| compound | space group | case | functional | remark | result |
|---|---|---|---|---|---|
| SnSSe | - | sheet | hybrid DFT (HSE06) | doubtful | conduction band minimum below the vacuum level 5.5 eV |
| GdGa3O6 | Cm, monoclinic | on the lattice of InGa3O6 | rSCAN | - | m_e* 0.31 m₀ |
| BaPbHf2S6 | P4/mmm, tetragonal | - | DFT-PBE | - | computed bandgap energy 0.7 eV |
| Mg3Zn5O8 | Pm | +1% uniaxial strain along [001] | DFT (LDA) | - | longest center-to-vertex distance in the O coordination polyhedron 1.973 Å; average strain perpendicular to the loading direction -0.362 % |
| Ta3Al3C5 | P6_3/mmc, hexagonal | - | rSCAN | - | electronic density of states near the Fermi level (within about 0.4 eV) 0.244 states/eV per atom |
| LaTaO4 | P-4m2, tetragonal | - | hybrid DFT (HSE06) | - | computed bandgap energy 3.5 eV |
| WNb3STe7 | Pm, monoclinic | - | DFT (LDA) | - | electronic density of states near the Fermi level (within about 0.4 eV) 0.580 states/eV per atom |
| Pt2In3 | P-3m1, trigonal | - | DFT (r2SCAN) | doubtful: it includes the strain energy of another functional's geometry | formation energy from the elements -0.6 eV per atom |